LaNi3Cu2 in P6/mmm (-2.4% biaxial strain in the (0001) plane) was studied in hybrid DFT (HSE06) (remark: without LO-TO splitting), where its highest phonon wavenumber at q = 0 (without LO–TO splitting) equals 285 1/cm. Pt3SSe5 in P3m1 was studied in rVV10 (remark: without LO-TO splitting), where its highest phonon wavenumber at q = 0 (without LO–TO splitting) equals 286 1/cm. Within DFT-PBEsol, LaAgCdSb2 in P3m1 (remark: without LO-TO splitting) is found to have a highest phonon wavenumber at q = 0 (without LO–TO splitting) of 149 1/cm. Within MACE-MPA-0 (machine-learned potential), W2Ni in Cmmm (on the lattice of W2Mo) (remark: without LO-TO splitting) is found to have a highest phonon wavenumber at q = 0 (without LO–TO splitting) of 178 1/cm. Cr4PtGaS8 in F-43m was studied in PET-OMat-S (machine-learned potential) (remark: without LO-TO splitting), where its highest phonon wavenumber at q = 0 (without LO–TO splitting) equals 386 1/cm. cubic spinel CdIn2O4 (+2.4% biaxial strain in the (111) plane, other dimensions held) was studied in DFT-PBEsol (remark: without LO-TO splitting), where its highest phonon wavenumber at q = 0 (without LO–TO splitting) equals 541 1/cm. Ba2Sr2AsSbCl2 in P2/m was studied in MACE-MPA-0 (machine-learned potential) (remark: without LO-TO splitting), where its highest phonon wavenumber at q = 0 (without LO–TO splitting) equals 143 1/cm. CaCuTeF in P4/nmm (+1.5% biaxial strain in the (001) plane, other dimensions held) was studied in DFT-PBEsol (remark: without LO-TO splitting), where its highest phonon wavenumber at q = 0 (without LO–TO splitting) equals 268 1/cm. Ta2VMo2 in R-3m was studied in PET-MAD-S 1.6 (machine-learned potential) (remark: without LO-TO splitting), where its highest phonon wavenumber at q = 0 (without LO–TO splitting) equals 215 1/cm. RbNaI2O6 in Pm was studied in DFT (r2SCAN) (remark: without LO-TO splitting), where its highest phonon wavenumber at q = 0 (without LO–TO splitting) equals 804 1/cm. beta-Ga2Se3 was studied in DFT-PBEsol (remark: without LO-TO splitting), where its highest phonon wavenumber at q = 0 (without LO–TO splitting) equals 279 1/cm. Within DFT (r2SCAN), IrCu2Ga in P4/mmm (remark: doubtful: differences from other cells or methods may come from unequal k-meshes, smearings or other settings; without LO-TO splitting) is found to have a highest phonon wavenumber at q = 0 (without LO–TO splitting) of 236 1/cm. Sc3Y2Al2N7 in R-3m was studied in hybrid DFT (HSE06) (remark: without LO-TO splitting), where its highest phonon wavenumber at q = 0 (without LO–TO splitting) equals 723 1/cm. LiRhNiIn in F-43m was studied in hybrid DFT (HSE06) (remark: without LO-TO splitting), where its highest phonon wavenumber at q = 0 (without LO–TO splitting) equals 390 1/cm. YHBr2 in P6_3/mmc (-1.2% biaxial strain in the (0001) plane) was studied in PET-MAD-S 1.6+D3(BJ) (machine-learned potential) (remark: without LO-TO splitting), where its highest phonon wavenumber at q = 0 (without LO–TO splitting) equals 1224 1/cm. Within PET-MAD-S 1.6 (machine-learned potential), Sc3InY2N6 in Pmmm (remark: without LO-TO splitting) is found to have a highest phonon wavenumber at q = 0 (without LO–TO splitting) of 626 1/cm. Within DFT (LDA), ScZrRuPt in F-43m (remark: without LO-TO splitting) is found to have a highest phonon wavenumber at q = 0 (without LO–TO splitting) of 249 1/cm. InAsO4 in I41/a was studied in hybrid DFT (HSE06) (remark: without LO-TO splitting), where its highest phonon wavenumber at q = 0 (without LO–TO splitting) equals 834 1/cm. Within DFT-PBEsol, LaZrPd2 in P4/mmm (remark: without LO-TO splitting) is found to have a highest phonon wavenumber at q = 0 (without LO–TO splitting) of 178 1/cm. Within DFT (r2SCAN), Hg3Zn3S5Se in P3m1 (remark: without LO-TO splitting) is found to have a highest phonon wavenumber at q = 0 (without LO–TO splitting) of 331 1/cm. LuCuO2 in P63/mmc (-1.5% biaxial strain in the (10-10) plane) was studied in DFT (r2SCAN) (remark: without LO-TO splitting), where its highest phonon wavenumber at q = 0 (without LO–TO splitting) equals 773 1/cm. Within r2SCAN+D3(BJ), In2Ga2SSe3 in Pm (-3% biaxial strain in the (001) plane) (remark: without LO-TO splitting) is found to have a highest phonon wavenumber at q = 0 (without LO–TO splitting) of 321 1/cm. HfMoNb2Ge2 in I4mm was studied in DFT (r2SCAN) (remark: without LO-TO splitting), where its highest phonon wavenumber at q = 0 (without LO–TO splitting) equals 308 1/cm. Cd3ZnSe4 in R3m was studied in DFT (r2SCAN) (remark: without LO-TO splitting), where its highest phonon wavenumber at q = 0 (without LO–TO splitting) equals 222 1/cm. ZrTe in P4/nmm (+1.2% biaxial strain in the (001) plane) was studied in DFT (LDA) (remark: without LO-TO splitting), where its highest phonon wavenumber at q = 0 (without LO–TO splitting) equals 184 1/cm. FePdRhGe in F-43m was studied in DFT (r2SCAN) (remark: without LO-TO splitting), where its highest phonon wavenumber at q = 0 (without LO–TO splitting) equals 208 1/cm. Within DFT-PBEsol, Pb2LaNbO6 in I4/m (remark: without LO-TO splitting) is found to have a highest phonon wavenumber at q = 0 (without LO–TO splitting) of 761 1/cm. BaCaIn2Al2Te8 in P422 (-2% biaxial strain in the (001) plane) was studied in DFT-PBEsol (remark: without LO-TO splitting), where its highest phonon wavenumber at q = 0 (without LO–TO splitting) equals 316 1/cm. Within Stillinger-Weber (force field), Zn4SeS2Te in Cm (+3.6% uniaxial strain along [100], other dimensions held) (remark: without LO-TO splitting) is found to have a highest phonon wavenumber at q = 0 (without LO–TO splitting) of 417 1/cm. SrSnV2O8 in P-3m1 was studied in PET-OMat-S (machine-learned potential) (remark: without LO-TO splitting), where its highest phonon wavenumber at q = 0 (without LO–TO splitting) equals 948 1/cm. Pt4Ag3 in I4/mmm was studied in PET-OMat-S (machine-learned potential) (remark: without LO-TO splitting), where its highest phonon wavenumber at q = 0 (without LO–TO splitting) equals 173 1/cm. Within Stillinger-Weber (force field), Hg3SSe2 in P3m1 (-0.8% uniaxial strain along [11-20]) (remark: without LO-TO splitting) is found to have a highest phonon wavenumber at q = 0 (without LO–TO splitting) of 339 1/cm.